Calculated properties

| Compound | Symmetry | Method | Result |
|---|---|---|---|
| orthorhombic LaOs₂B₂ | Fddd | r²SCAN | DOS at the Fermi level 0.31 per eV per atom |
| monoclinic BaLa₂O₄ | C2/c | r²SCAN | mean atomic volume 19.9 Å^3/atom |